Relaxed structures from a DFT study of Hf on Al's site next to S on N's site in AlN (P63mc)

They can include metastable forms and reference structures, such as a clean host or a free molecule. Learned potentials proposed many of the starting structures, and made any amorphous part.

A periodic cell (Al149HfN149S, charge +2), relaxed in DD-r2SCAN (23.6% exact exchange):
300
Lattice="15.468 0 0 -7.734 13.3956 0 0 0 14.8518" pbc="T T T"
Al 0.008 1.792 0.001
Al 3.092 1.792 0
Al 6.176 1.792 0.001
Al 9.241 1.862 0.001
Al 12.411 1.862 0.001
Al -1.533 4.485 0
Al 1.55 4.463 0
Al 4.634 4.463 0
Al 7.717 4.485 0
Al -0.011 7.121 0
Al 3.092 7.133 0.001
Al 6.195 7.121 0
Al 1.499 9.752 0.001
Al 4.686 9.752 0.001
Al -6.164 12.506 0
Al -3.12 12.506 0
Al -0.086 12.498 0.001
Al 6.271 12.498 0.001
N -0.002 1.786 1.892
N 3.092 1.79 1.89
N 6.186 1.786 1.892
N 9.254 1.841 1.894
N 12.399 1.841 1.894
N -1.532 4.48 1.89
N 1.549 4.463 1.89
N 4.635 4.463 1.89
N 7.716 4.48 1.89
N 10.826 4.471 1.895
N -3.094 7.144 1.891
N -0.006 7.123 1.89
N 3.092 7.145 1.892
N 6.19 7.123 1.89
N 9.278 7.144 1.891
N -4.642 9.825 1.891
N -1.553 9.821 1.895
N 1.511 9.774 1.894
N 4.674 9.774 1.894
N 7.738 9.821 1.895
N -6.168 12.51 1.89
N -3.115 12.51 1.89
N -0.062 12.497 1.894
S 3.092 12.503 1.855
N 6.246 12.497 1.894
Al 1.552 0.898 2.477
Al 4.632 0.898 2.477
Al 7.721 0.9 2.493
Al 13.932 0.9 2.493
Al 0.006 3.576 2.477
Al 3.092 3.572 2.477
Al 6.178 3.576 2.477
Al 9.253 3.629 2.487
Al 12.399 3.629 2.487
Al 1.546 6.243 2.477
Al 4.638 6.243 2.477
Al -1.55 6.253 2.482
Al 7.735 6.253 2.482
Al 10.826 6.262 2.478
Al -3.104 8.925 2.478
Al -0.038 8.879 2.487
Al 3.092 8.917 2.493
Al 6.222 8.879 2.487
Al 9.289 8.925 2.478
Al -4.642 11.607 2.482
Al -1.611 11.604 2.487
Al 7.795 11.604 2.487
Al 10.826 1.197 2.59
Al 1.282 11.458 2.59
Al 4.902 11.458 2.59
N 1.546 0.893 4.366
N 4.639 0.893 4.366
N 7.737 0.891 4.382
N 10.826 0.923 4.416
N 13.915 0.891 4.382
N -0.001 3.573 4.366
N 3.092 3.572 4.366
N 6.186 3.573 4.366
N 9.278 3.576 4.375
N 12.375 3.576 4.375
N -1.55 6.252 4.369
N 1.545 6.251 4.366
N 4.639 6.251 4.366
N 7.734 6.252 4.369
N 10.826 6.253 4.366
N -3.096 8.93 4.366
N -0.003 8.927 4.375
N 3.092 8.936 4.382
N 6.188 8.927 4.375
N 9.281 8.93 4.366
N -4.642 11.608 4.369
N -1.552 11.61 4.375
N 1.52 11.595 4.416
N 4.665 11.595 4.416
N 7.736 11.61 4.375
Al 0.007 1.791 4.955
Al 3.092 1.789 4.953
Al 6.177 1.791 4.955
Al 9.26 1.804 4.997
Al 12.392 1.804 4.997
Al -1.541 4.471 4.958
Al 1.548 4.464 4.953
Al 4.637 4.464 4.953
Al 7.725 4.471 4.958
Al 10.826 4.475 4.959
Al -3.096 7.145 4.955
Al -0.002 7.136 4.958
Al 3.092 7.135 4.955
Al 6.187 7.136 4.958
Al 9.281 7.145 4.955
Al -4.642 9.822 4.955
Al -1.556 9.819 4.959
Al 1.54 9.798 4.997
Al 4.644 9.798 4.997
Al 7.741 9.819 4.959
Al -6.18 12.506 4.958
Al -3.103 12.506 4.958
Al -0.026 12.511 4.997
Al 3.092 12.503 4.967
Al 6.21 12.511 4.997
N 0.002 1.788 6.841
N 3.092 1.787 6.841
N 6.183 1.788 6.841
N -1.546 4.466 6.844
N 1.546 4.465 6.841
N 4.638 4.465 6.841
N 7.73 4.466 6.844
N 10.826 4.468 6.844
N -3.095 7.145 6.842
N 0 7.142 6.844
N 3.092 7.141 6.841
N 6.185 7.142 6.844
N 9.28 7.145 6.842
N -4.642 9.823 6.842
N -1.551 9.822 6.844
N 7.735 9.822 6.844
N -6.187 12.505 6.844
N -3.097 12.505 6.844
N 9.279 1.788 6.876
N 12.374 1.788 6.876
N 1.544 9.822 6.876
N 4.64 9.822 6.876
N -0.003 12.503 6.876
N 3.092 12.503 6.863
N 6.187 12.503 6.876
Al 1.549 0.895 7.427
Al 4.635 0.895 7.427
Al 7.719 0.901 7.437
Al 13.934 0.901 7.437
Al 0.003 3.575 7.427
Al 3.092 3.572 7.426
Al 6.182 3.575 7.427
Al 9.278 3.588 7.432
Al 12.374 3.588 7.432
Al 1.545 6.247 7.427
Al 4.639 6.247 7.427
Al -1.55 6.252 7.427
Al 7.734 6.252 7.427
Al 10.826 6.256 7.428
Al -3.099 8.928 7.428
Al -0.014 8.922 7.432
Al 3.092 8.914 7.437
Al 6.198 8.922 7.432
Al 9.283 8.928 7.428
Al -4.642 11.608 7.427
Al -1.562 11.603 7.432
Al 7.747 11.603 7.432
Al 10.826 0.894 7.453
Al 1.545 11.609 7.453
Al 4.64 11.609 7.453
N 1.548 0.894 9.317
N 4.637 0.894 9.317
N 7.72 0.9 9.317
N 13.932 0.9 9.317
N 0 3.574 9.317
N 3.092 3.572 9.316
N 6.184 3.574 9.317
N 9.279 3.585 9.315
N 12.373 3.585 9.315
N 1.545 6.249 9.317
N 4.639 6.249 9.317
N -1.55 6.253 9.314
N 7.735 6.253 9.314
N 10.826 6.254 9.317
N -3.097 8.929 9.317
N -0.012 8.924 9.315
N 3.092 8.917 9.317
N 6.197 8.924 9.315
N 9.282 8.929 9.317
N -4.642 11.607 9.314
N -1.559 11.604 9.315
N 7.744 11.604 9.315
N 10.826 0.887 9.371
N 1.551 11.613 9.371
N 4.634 11.613 9.371
Al 0.012 1.794 9.903
Al 3.092 1.789 9.901
Al 6.172 1.794 9.903
Al 9.253 1.808 9.878
Al 12.399 1.808 9.878
Al -1.542 4.472 9.897
Al 1.548 4.464 9.901
Al 4.637 4.464 9.901
Al 7.726 4.472 9.897
Al 10.826 4.475 9.9
Al -3.096 7.145 9.899
Al -0.004 7.135 9.897
Al 3.092 7.129 9.903
Al 6.189 7.135 9.897
Al 9.28 7.145 9.899
Al -4.642 9.823 9.899
Al -1.556 9.819 9.9
Al 1.54 9.79 9.878
Al 4.645 9.79 9.878
Al 7.741 9.819 9.9
Al -6.179 12.505 9.897
Al -3.104 12.505 9.897
Al -0.033 12.514 9.878
Al 3.092 12.503 9.933
Al 6.218 12.514 9.878
N 0.008 1.791 11.795
N 3.092 1.789 11.791
N 6.177 1.791 11.795
N 9.243 1.819 11.764
N 12.41 1.819 11.764
N -1.537 4.473 11.786
N 1.548 4.464 11.791
N 4.636 4.464 11.791
N 7.722 4.473 11.786
N 10.826 4.468 11.793
N -3.095 7.144 11.79
N -0.002 7.131 11.786
N 3.092 7.134 11.795
N 6.187 7.131 11.786
N 9.279 7.144 11.79
N -4.642 9.824 11.79
N -1.55 9.822 11.793
N 1.535 9.775 11.764
N 4.649 9.775 11.764
N 7.735 9.822 11.793
N -6.176 12.509 11.786
N -3.107 12.509 11.786
N -0.048 12.518 11.764
N 6.233 12.518 11.764
N 3.092 12.503 11.975
Al 10.826 1.052 12.263
Al 1.408 11.531 12.263
Al 4.776 11.531 12.263
Al 1.553 0.896 12.375
Al 4.631 0.896 12.375
Al 7.714 0.904 12.366
Al 13.939 0.904 12.366
Al 0.005 3.578 12.375
Al 3.092 3.572 12.375
Al 6.18 3.578 12.375
Al 9.264 3.607 12.371
Al 12.389 3.607 12.371
Al 1.544 6.243 12.375
Al 4.641 6.243 12.375
Al -1.55 6.252 12.372
Al 7.734 6.252 12.372
Al 10.826 6.259 12.375
Al -3.101 8.927 12.375
Al -0.024 8.899 12.371
Al 3.092 8.909 12.366
Al 6.208 8.899 12.371
Al 9.286 8.927 12.375
Al -4.642 11.608 12.372
Al -1.586 11.606 12.371
Al 7.771 11.606 12.371
N 10.826 1.107 14.176
N 1.361 11.503 14.176
N 4.824 11.503 14.176
N 1.546 0.894 14.268
N 4.638 0.894 14.268
N 7.744 0.887 14.27
N 13.909 0.887 14.27
N 0 3.573 14.268
N 3.092 3.572 14.265
N 6.185 3.573 14.268
N 9.263 3.616 14.262
N 12.389 3.616 14.262
N -1.552 6.254 14.262
N 1.546 6.25 14.268
N 4.639 6.25 14.268
N 7.737 6.254 14.262
N 10.826 6.26 14.266
N -3.102 8.926 14.266
N -0.031 8.895 14.262
N 3.092 8.944 14.27
N 6.215 8.895 14.262
N 9.287 8.926 14.266
N -4.642 11.605 14.262
N -1.594 11.602 14.262
N 7.778 11.602 14.262
Hf 3.092 12.503 14.268
Al 10.826 4.486 14.849
Al -3.096 7.145 14.85
Al 9.281 7.145 14.85
Al -4.642 9.822 14.85
Al -1.566 9.813 14.849
Al 7.75 9.813 14.849

A periodic cell (Al149HfN149S, charge +1, net moment 1 μB), relaxed in DD-r2SCAN (23.6% exact exchange):
300
Lattice="15.468 0 0 -7.734 13.3956 0 0 0 14.8518" pbc="T T T"
Al 0.005 1.793 0
Al 3.093 1.794 -0.001
Al 6.18 1.793 0
Al 9.266 1.839 0.001
Al 12.387 1.839 0.001
Al -1.535 4.48 -0.001
Al 1.551 4.466 -0.001
Al 4.635 4.466 -0.001
Al 7.721 4.48 -0.001
Al -0.009 7.125 -0.001
Al 6.195 7.125 -0.001
Al 1.505 9.782 0.002
Al 4.68 9.782 0.002
Al -6.16 12.508 0
Al -3.122 12.508 0
N 0.002 1.788 1.893
N 3.093 1.793 1.89
N 6.184 1.788 1.893
N 9.251 1.842 1.901
N 12.403 1.842 1.901
N -1.531 4.48 1.891
N 1.55 4.466 1.89
N 4.635 4.466 1.89
N 7.717 4.48 1.891
N 10.827 4.471 1.896
N -3.094 7.143 1.891
N -0.006 7.123 1.891
N 3.093 7.149 1.891
N 6.192 7.123 1.891
N 9.279 7.143 1.891
N -4.641 9.825 1.891
N -1.556 9.82 1.895
N 1.506 9.772 1.898
N 4.68 9.772 1.898
N 7.741 9.82 1.895
N -6.166 12.511 1.891
N -3.117 12.511 1.891
N -0.065 12.498 1.896
S 3.093 12.507 1.863
N 6.251 12.498 1.896
Al 1.553 0.899 2.476
Al 4.633 0.899 2.476
Al 7.723 0.899 2.488
Al 13.931 0.899 2.488
Al 0.007 3.576 2.476
Al 3.093 3.574 2.476
Al 6.179 3.576 2.476
Al 9.254 3.624 2.484
Al 12.399 3.624 2.484
Al 1.548 6.247 2.475
Al 4.638 6.247 2.475
Al -1.55 6.252 2.481
Al 7.736 6.252 2.481
Al 10.827 6.259 2.476
Al -3.103 8.925 2.476
Al -0.037 8.882 2.484
Al 3.093 8.926 2.486
Al 6.223 8.882 2.484
Al 9.289 8.925 2.476
Al -4.641 11.607 2.481
Al -1.608 11.605 2.484
Al 7.793 11.605 2.484
Al 10.827 1.182 2.586
Al 1.298 11.464 2.582
Al 4.888 11.464 2.582
N 1.548 0.894 4.366
N 4.638 0.894 4.366
N 7.735 0.892 4.381
N 10.827 0.931 4.423
N 13.919 0.892 4.381
N 0 3.574 4.366
N 3.093 3.574 4.366
N 6.186 3.574 4.366
N 9.277 3.579 4.374
N 12.377 3.579 4.374
N -1.55 6.253 4.369
N 1.546 6.252 4.365
N 4.64 6.252 4.365
N 7.735 6.253 4.369
N 10.827 6.253 4.366
N -3.097 8.929 4.365
N -0.006 8.926 4.374
N 3.093 8.936 4.379
N 6.192 8.926 4.374
N 9.283 8.929 4.365
N -4.641 11.607 4.369
N -1.555 11.609 4.374
N 1.515 11.595 4.417
N 4.671 11.595 4.417
N 7.741 11.609 4.374
Al 0.007 1.792 4.952
Al 3.093 1.79 4.952
Al 6.178 1.792 4.952
Al 9.261 1.805 4.992
Al 12.393 1.805 4.992
Al -1.541 4.471 4.958
Al 1.548 4.466 4.952
Al 4.638 4.466 4.952
Al 7.727 4.471 4.958
Al 10.827 4.473 4.958
Al -3.096 7.145 4.954
Al -0.002 7.136 4.956
Al 3.093 7.138 4.951
Al 6.188 7.136 4.956
Al 9.282 7.145 4.954
Al -4.641 9.822 4.954
Al -1.556 9.819 4.956
Al 1.539 9.801 4.99
Al 4.646 9.801 4.99
Al 7.742 9.819 4.956
Al -6.179 12.507 4.957
Al -3.103 12.507 4.957
Al -0.026 12.511 4.991
Al 3.093 12.505 4.953
Al 6.212 12.511 4.991
N 0.004 1.79 6.839
N 3.093 1.788 6.841
N 6.182 1.79 6.839
N -1.545 4.466 6.844
N 1.547 4.466 6.84
N 4.639 4.466 6.84
N 7.731 4.466 6.844
N 10.827 4.468 6.844
N -3.095 7.144 6.842
N -0.001 7.141 6.842
N 3.093 7.14 6.838
N 6.186 7.141 6.842
N 9.281 7.144 6.842
N -4.641 9.823 6.842
N -1.552 9.821 6.841
N 7.738 9.821 6.841
N -6.185 12.505 6.842
N -3.097 12.505 6.842
N 3.093 12.502 6.848
N 9.277 1.79 6.87
N 12.377 1.79 6.87
N 1.544 9.82 6.869
N 4.642 9.82 6.869
N -0.006 12.504 6.87
N 6.192 12.504 6.87
Al 1.55 0.896 7.427
Al 4.636 0.896 7.427
Al 7.721 0.902 7.433
Al 10.827 0.892 7.443
Al 13.933 0.902 7.433
Al 0.003 3.575 7.428
Al 3.093 3.573 7.426
Al 6.183 3.575 7.428
Al 9.279 3.584 7.433
Al 12.375 3.584 7.433
Al 1.546 6.248 7.427
Al 4.64 6.248 7.427
Al -1.549 6.251 7.428
Al 7.735 6.251 7.428
Al 10.827 6.254 7.429
Al -3.098 8.928 7.429
Al -0.013 8.922 7.428
Al 3.093 8.916 7.431
Al 6.199 8.922 7.428
Al 9.284 8.928 7.429
Al -4.641 11.608 7.427
Al -1.561 11.604 7.429
Al 1.547 11.611 7.444
Al 4.639 11.611 7.444
Al 7.747 11.604 7.429
N 1.548 0.894 9.316
N 4.638 0.894 9.316
N 7.722 0.902 9.31
N 10.827 0.885 9.347
N 13.932 0.902 9.31
N 0.001 3.574 9.316
N 3.093 3.573 9.316
N 6.184 3.574 9.316
N 9.28 3.581 9.315
N 12.374 3.581 9.315
N 1.546 6.25 9.316
N 4.64 6.25 9.316
N -1.55 6.251 9.315
N 7.736 6.251 9.315
N 10.827 6.252 9.318
N -3.097 8.928 9.317
N -0.013 8.923 9.31
N 3.093 8.917 9.308
N 6.199 8.923 9.31
N 9.283 8.928 9.317
N -4.641 11.607 9.313
N -1.561 11.602 9.309
N 7.747 11.602 9.309
N 1.549 11.612 9.352
N 4.637 11.612 9.352
Al 0.009 1.792 9.904
Al 3.093 1.789 9.901
Al 6.177 1.792 9.904
Al 9.263 1.799 9.883
Al 12.391 1.799 9.883
Al -1.544 4.468 9.9
Al 1.547 4.465 9.902
Al 4.638 4.465 9.902
Al 7.73 4.468 9.9
Al 10.827 4.469 9.904
Al -3.095 7.143 9.901
Al -0.004 7.137 9.899
Al 3.093 7.134 9.903
Al 6.19 7.137 9.899
Al 9.281 7.143 9.901
Al -4.641 9.822 9.901
Al -1.554 9.819 9.901
Al 1.541 9.795 9.872
Al 4.645 9.795 9.872
Al 7.74 9.819 9.901
Al -6.18 12.504 9.898
Al -3.102 12.504 9.898
Al -0.03 12.514 9.871
Al 3.093 12.503 9.939
Al 6.216 12.514 9.871
N 1.534 9.775 11.75
N 4.652 9.775 11.75
N -0.053 12.519 11.747
N 6.238 12.519 11.747
N 0.008 1.791 11.795
N 3.093 1.79 11.791
N 6.178 1.791 11.795
N 9.25 1.807 11.763
N 12.404 1.807 11.763
N -1.54 4.469 11.788
N 1.548 4.466 11.792
N 4.638 4.466 11.792
N 7.726 4.469 11.788
N 10.827 4.464 11.794
N -3.095 7.143 11.791
N -0.004 7.132 11.787
N 3.093 7.138 11.793
N 6.189 7.132 11.787
N 9.281 7.143 11.791
N -4.641 9.823 11.791
N -1.55 9.822 11.793
N 7.736 9.822 11.793
N -6.175 12.508 11.785
N -3.107 12.508 11.785
N 3.093 12.495 11.915
Al 10.827 1.008 12.314
Al 1.422 11.54 12.26
Al 4.764 11.54 12.26
Al 1.552 0.896 12.375
Al 4.634 0.896 12.375
Al 7.721 0.898 12.367
Al 13.932 0.898 12.367
Al 0.004 3.576 12.376
Al 3.093 3.574 12.375
Al 6.182 3.576 12.376
Al 9.269 3.589 12.375
Al 12.385 3.589 12.375
Al -1.55 6.249 12.374
Al 1.545 6.248 12.375
Al 4.641 6.248 12.375
Al 7.735 6.249 12.374
Al 10.827 6.252 12.377
Al -3.099 8.926 12.376
Al -0.016 8.906 12.375
Al 3.093 8.923 12.362
Al 6.202 8.906 12.375
Al 9.285 8.926 12.376
Al -4.641 11.608 12.373
Al -1.579 11.609 12.371
Al 7.765 11.609 12.371
N 1.293 11.492 14.139
N 4.893 11.492 14.139
N 10.827 1.108 14.182
N 1.549 0.897 14.269
N 4.637 0.897 14.269
N 7.737 0.891 14.27
N 13.917 0.891 14.27
N 0.004 3.575 14.269
N 3.093 3.575 14.266
N 6.182 3.575 14.269
N 9.261 3.61 14.265
N 12.392 3.61 14.265
N -1.551 6.251 14.263
N 1.548 6.253 14.268
N 4.638 6.253 14.268
N 7.737 6.251 14.263
N 10.827 6.255 14.267
N -3.102 8.924 14.266
N -0.028 8.892 14.265
N 3.093 8.95 14.261
N 6.213 8.892 14.265
N 9.287 8.924 14.266
N -4.641 11.605 14.262
N -1.607 11.604 14.262
N 7.793 11.604 14.262
Hf 3.093 12.402 14.312
Al 10.827 4.474 14.847
Al -3.095 7.142 14.849
Al 3.093 7.146 14.849
Al 9.281 7.142 14.849
Al -4.641 9.822 14.848
Al -1.561 9.816 14.845
Al 7.747 9.816 14.845
Al -0.089 12.499 14.848
Al 6.274 12.499 14.848

A periodic cell (Al149HfN149S, net moment 2 μB), relaxed in DD-r2SCAN (23.6% exact exchange):
300
Lattice="15.468 0 0 -7.734 13.3956 0 0 0 14.8518" pbc="T T T"
Al 3.092 1.791 0
Al 9.269 1.832 0.003
Al 12.383 1.831 0.003
Al -1.535 4.48 0
Al 1.55 4.463 0
Al 4.635 4.463 0
Al 7.719 4.48 0
Al -0.007 7.125 0
Al 6.192 7.125 0
Al 1.511 9.792 0.003
Al 4.673 9.792 0.003
Al -6.169 12.507 0
Al -3.115 12.507 0
Al -0.046 12.489 0.003
Al 6.23 12.489 0.003
S 3.092 12.503 1.842
N -0.001 1.787 1.893
N 3.092 1.791 1.891
N 6.185 1.787 1.893
N 9.252 1.846 1.905
N 12.4 1.846 1.905
N -1.531 4.481 1.893
N 1.55 4.463 1.891
N 4.635 4.463 1.891
N 7.716 4.481 1.893
N 10.826 4.475 1.895
N -3.094 7.144 1.892
N -0.006 7.122 1.893
N 3.092 7.144 1.893
N 6.191 7.122 1.893
N 9.278 7.144 1.892
N -4.642 9.825 1.892
N -1.556 9.819 1.895
N 1.507 9.77 1.905
N 4.678 9.77 1.905
N 7.741 9.819 1.895
N -6.166 12.51 1.893
N -3.117 12.51 1.893
N -0.067 12.496 1.905
N 6.251 12.496 1.905
Al 1.549 0.897 2.474
Al 4.635 0.897 2.474
Al 7.73 0.895 2.484
Al 13.922 0.895 2.484
Al 0.004 3.574 2.474
Al 3.092 3.572 2.476
Al 6.18 3.574 2.474
Al 9.257 3.622 2.482
Al 12.396 3.622 2.482
Al 1.547 6.246 2.474
Al 4.637 6.246 2.474
Al -1.55 6.252 2.48
Al 7.734 6.252 2.48
Al 10.826 6.26 2.474
Al -3.102 8.926 2.474
Al -0.033 8.886 2.482
Al 3.092 8.928 2.484
Al 6.217 8.886 2.482
Al 9.287 8.926 2.474
Al -4.642 11.608 2.48
Al -1.602 11.605 2.482
Al 7.787 11.605 2.482
Al 10.826 1.154 2.577
Al 1.319 11.479 2.577
Al 4.865 11.479 2.577
N 1.547 0.893 4.366
N 4.637 0.893 4.366
N 7.733 0.893 4.38
N 10.826 0.934 4.424
N 13.919 0.893 4.38
N 0 3.574 4.366
N 3.092 3.572 4.367
N 6.185 3.574 4.366
N 9.276 3.583 4.375
N 12.376 3.583 4.374
N 1.545 6.25 4.366
N 4.64 6.25 4.366
N -1.551 6.253 4.37
N 7.735 6.253 4.37
N 10.826 6.256 4.365
N -3.098 8.929 4.365
N -0.009 8.922 4.374
N 3.092 8.931 4.38
N 6.194 8.922 4.375
N 9.283 8.929 4.365
N -4.642 11.607 4.37
N -1.559 11.607 4.375
N 1.51 11.589 4.424
N 4.675 11.589 4.424
N 7.744 11.607 4.375
Al 0.005 1.79 4.95
Al 6.179 1.79 4.95
Al 3.092 7.137 4.95
Al 3.092 12.503 4.938
Al 3.092 1.788 4.951
Al 9.262 1.805 4.985
Al 12.391 1.805 4.985
Al -1.542 4.471 4.955
Al 1.547 4.464 4.951
Al 4.637 4.464 4.951
Al 7.726 4.471 4.955
Al 10.826 4.474 4.954
Al -3.097 7.145 4.953
Al -0.003 7.136 4.955
Al 6.188 7.136 4.955
Al 9.281 7.145 4.953
Al -4.642 9.822 4.953
Al -1.556 9.819 4.954
Al 1.538 9.799 4.985
Al 4.646 9.799 4.985
Al 7.74 9.819 4.954
Al -6.18 12.505 4.955
Al -3.103 12.505 4.955
Al -0.026 12.509 4.985
Al 6.211 12.509 4.985
N 0.005 1.79 6.837
N 3.092 1.788 6.84
N 6.179 1.79 6.837
N -1.544 4.468 6.842
N 1.547 4.465 6.84
N 4.638 4.465 6.84
N 7.728 4.468 6.842
N 10.826 4.471 6.84
N -3.095 7.145 6.843
N -0.001 7.14 6.842
N 3.092 7.137 6.837
N 6.186 7.14 6.842
N 9.28 7.145 6.843
N -4.642 9.823 6.843
N -1.553 9.821 6.84
N 7.737 9.821 6.84
N -6.185 12.505 6.842
N -3.099 12.505 6.842
N 3.092 12.503 6.836
N 9.274 1.792 6.864
N 12.379 1.792 6.864
N 1.543 9.816 6.864
N 4.642 9.816 6.864
N -0.009 12.504 6.864
N 6.194 12.504 6.864
Al 1.548 0.895 7.427
Al 4.636 0.895 7.427
Al 7.72 0.901 7.427
Al 10.826 0.891 7.431
Al 13.933 0.901 7.427
Al 0.002 3.574 7.427
Al 3.092 3.572 7.427
Al 6.183 3.574 7.427
Al 9.278 3.585 7.428
Al 12.374 3.585 7.428
Al 1.546 6.248 7.427
Al 4.639 6.248 7.427
Al -1.549 6.252 7.428
Al 7.733 6.252 7.428
Al 10.826 6.254 7.43
Al -3.098 8.929 7.43
Al -0.012 8.923 7.428
Al 3.092 8.916 7.427
Al 6.196 8.923 7.428
Al 9.282 8.929 7.43
Al -4.642 11.609 7.428
Al -1.56 11.604 7.428
Al 1.547 11.611 7.431
Al 4.637 11.611 7.431
Al 7.744 11.604 7.428
N 1.548 0.894 9.315
N 4.637 0.894 9.315
N 7.719 0.901 9.301
N 10.826 0.89 9.33
N 13.933 0.901 9.301
N 0 3.574 9.315
N 3.092 3.572 9.316
N 6.184 3.574 9.315
N 9.279 3.587 9.308
N 12.373 3.587 9.308
N 1.545 6.249 9.315
N 4.64 6.249 9.315
N -1.55 6.252 9.315
N 7.734 6.252 9.315
N 10.826 6.254 9.319
N -3.097 8.929 9.319
N -0.014 8.923 9.308
N 3.092 8.915 9.301
N 6.198 8.923 9.308
N 9.282 8.929 9.319
N -4.642 11.608 9.315
N -1.561 11.603 9.308
N 1.548 11.611 9.33
N 4.636 11.611 9.33
N 7.745 11.603 9.308
Al 0.005 1.79 9.904
Al 3.092 1.787 9.903
Al 6.179 1.79 9.904
Al 9.262 1.8 9.871
Al 12.391 1.8 9.871
Al -1.546 4.469 9.901
Al 1.546 4.465 9.903
Al 4.638 4.465 9.903
Al 7.73 4.469 9.901
Al 10.826 4.469 9.904
Al -3.095 7.145 9.904
Al -0.003 7.141 9.901
Al 3.092 7.137 9.904
Al 6.187 7.141 9.901
Al 9.28 7.145 9.904
Al -4.642 9.823 9.904
Al -1.551 9.822 9.904
Al 1.543 9.802 9.871
Al 4.642 9.802 9.871
Al 7.736 9.822 9.904
Al -6.184 12.503 9.901
Al -3.099 12.503 9.901
Al -0.022 12.512 9.871
Al 3.092 12.503 9.932
Al 6.206 12.512 9.871
N 9.243 1.816 11.74
N 12.41 1.816 11.74
N 1.538 9.777 11.741
N 4.646 9.777 11.741
N -0.045 12.52 11.741
N 6.229 12.52 11.741
N 0.006 1.791 11.792
N 3.092 1.788 11.792
N 6.178 1.791 11.792
N -1.54 4.472 11.787
N 1.547 4.464 11.792
N 4.637 4.464 11.792
N 7.725 4.472 11.787
N 10.826 4.465 11.794
N -3.095 7.145 11.793
N -0.003 7.134 11.787
N 3.092 7.136 11.792
N 6.187 7.134 11.787
N 9.279 7.145 11.793
N -4.642 9.824 11.793
N -1.548 9.824 11.794
N 7.733 9.824 11.794
N -6.179 12.507 11.787
N -3.104 12.507 11.787
N 3.092 12.503 11.867
Al 10.826 1.011 12.286
Al 1.443 11.551 12.286
Al 4.741 11.551 12.286
Al 1.548 0.894 12.377
Al 4.636 0.894 12.377
Al 7.73 0.895 12.365
Al 13.923 0.895 12.365
Al 0.001 3.574 12.377
Al 3.092 3.572 12.376
Al 6.184 3.574 12.377
Al 9.268 3.585 12.379
Al 12.384 3.585 12.379
Al 1.545 6.249 12.377
Al 4.64 6.249 12.377
Al -1.548 6.251 12.376
Al 7.732 6.251 12.376
Al 10.826 6.253 12.379
Al -3.096 8.93 12.379
Al -0.007 8.915 12.379
Al 3.092 8.927 12.365
Al 6.191 8.915 12.379
Al 9.28 8.93 12.379
Al -4.642 11.61 12.376
Al -1.565 11.613 12.379
Al 7.749 11.613 12.379
N 10.826 1.196 14.129
N 1.283 11.458 14.129
N 4.901 11.458 14.129
N 1.549 0.897 14.27
N 4.636 0.897 14.27
N 7.736 0.891 14.264
N 13.916 0.891 14.264
N 0.004 3.573 14.27
N 3.092 3.572 14.266
N 6.181 3.573 14.27
N 9.252 3.617 14.267
N 12.4 3.617 14.267
N 1.547 6.247 14.27
N 4.637 6.247 14.27
N -1.55 6.252 14.265
N 7.734 6.252 14.265
N 10.826 6.257 14.269
N -3.1 8.928 14.269
N -0.026 8.885 14.267
N 3.092 8.935 14.264
N 6.211 8.885 14.267
N 9.284 8.928 14.269
N -4.642 11.608 14.265
N -1.6 11.611 14.267
N 7.785 11.611 14.267
Hf 3.092 12.503 14.313
Al -0.002 1.786 14.849
Al 6.186 1.786 14.849
Al 10.826 4.469 14.844
Al -3.094 7.144 14.848
Al 3.092 7.145 14.849
Al 9.279 7.144 14.848
Al -4.642 9.824 14.848
Al -1.551 9.822 14.844
Al 7.736 9.822 14.844
